Within r2SCAN+U, MnCmGe2O7 (Cmme) is found to have a VB1–VB2 splitting in the spin channel of the VBM of 0.00 eV.
RbLiPuBr5 (C2/c) was studied in r2SCAN+rVV10, where its VB1–VB2 splitting in the spin channel of the VBM equals 0.00 eV and its separation of the valence-band edges of the two spin channels equals 1.74 eV.
PuLa2Ca3N6 (C2/m) was studied in r2SCAN meta-GGA, where its VB1–VB2 splitting in the spin channel of the VBM equals 0.58 eV.
Within r2SCAN+rVV10, MoRb2Se2S (C2/m) is found to have a VB1–VB2 splitting in the spin channel of the VBM of 1.23 eV.
Within r2SCAN meta-GGA, Ba2CmTaO6 (R-3) is found to have a VB1–VB2 splitting in the spin channel of the VBM of 0.00 eV.
Within r2SCAN+U, Fe2Mn3Li5O10 (P-1) is found to have a VB1–VB2 splitting in the spin channel of the VBM of 0.01 eV.
Mn3B7O13F (R3c) was studied in r2SCAN+U, where its VB1–VB2 splitting in the spin channel of the VBM equals 0.00 eV.
Within r2SCAN meta-GGA, Cm(IO3)3 (P21/c) is found to have a VB1–VB2 splitting in the spin channel of the VBM of 0.00 eV.
MnCaO2Br (C2/m) was studied in r2SCAN+U, where its VB1–VB2 splitting in the spin channel of the VBM equals 0.45 eV.
Within r2SCAN meta-GGA, AmB3F12 (P63/m) is found to have a VB1–VB2 splitting in the spin channel of the VBM of 0.00 eV and a separation of the valence-band edges of the two spin channels of 2.45 eV.
TiSc2Rb3Te6 (C2/m) was studied in r2SCAN+rVV10, where its VB1–VB2 splitting in the spin channel of the VBM equals 0.28 eV.
PaNiPb2S5 (Cmc21) was studied in r2SCAN meta-GGA, where its VB1–VB2 splitting in the spin channel of the VBM equals 0.01 eV.
Within r2SCAN+rVV10, PuTl3Cl6 (P21/c) is found to have a VB1–VB2 splitting in the spin channel of the VBM of 0.00 eV and a separation of the valence-band edges of the two spin channels of 1.77 eV.
Within r2SCAN+rVV10, NpTb3Cs3S8 (R-3m) is found to have a VB1–VB2 splitting in the spin channel of the VBM of 0.18 eV.
AgKPO4 (Pna21) was studied in r2SCAN meta-GGA, where its VB1–VB2 splitting in the spin channel of the VBM equals 0.00 eV.
Fr2RbV3F12 (R-3) was studied in r2SCAN+U, where its VB1–VB2 splitting in the spin channel of the VBM equals 0.00 eV.